Ni2Pt(001) surface (P2/m), 6.3 Å thin film by vdW-DF-cx (remark: doubtful: it includes the strain energy of another functional's geometry) -> E_surf 2.15 J/m²
NbMn (Cmmm), (010) surface, 4.5 Å film by DFT-PBE -> E_surf 1.95 J/m²
4H-Ag(0001) surface, 7.0 Å thin film by PET-OMAD-S (machine-learned potential) -> E_surf 0.99 J/m²; vs experiment: Ag (Fm-3m): mean surface energy = 1.14 J/m² (crystal-vapor)
Sn2ZnNa6(010) surface (C2/m), 5.4 Å thin film by PET-OMAD-S (machine-learned potential) -> E_surf 0.30 J/m²
In3AsSb2(100) surface (Imm2), 9.2 Å thin film by DFT-PBE -> E_surf 0.36 J/m²
TiO2-B(001) surface, 12.7 Å thin film by MACE-MPA-0 (machine-learned potential) -> E_surf 0.35 J/m²; vs experiment: TiO2 (rutile, P42/mnm): mean surface energy = 2.2 J/m² (surface enthalpy)
NbSiAs(100) surface (P4/nmm), 3.5 Å thin film by DFT-PBEsol -> E_surf 2.03 J/m²
CaSrH4(100) surface (Pmn21), 5.6 Å thin film by PET-OMat-S+D3(BJ) (machine-learned potential) -> E_surf 0.80 J/m²
AlGa2AsSb2(010) surface (Imm2), 8.5 Å thin film by DFT-PBE (remark: doubtful: it includes the strain energy of another functional's geometry) -> E_surf 0.48 J/m²
Ru2VTa(110) surface (P4/mmm), 8.3 Å thin film by DFT (r2SCAN) -> E_surf 2.85 J/m²
Tl2ClBr(11-20) surface (R-3m), 6.8 Å thin film by vdW-DF-C09 -> E_surf 0.35 J/m²
NiAs-type TiS(10-10) surface, 11.3 Å thin film by DFT-PBEsol (remark: doubtful: it includes the strain energy of another functional's geometry) -> E_surf 1.37 J/m²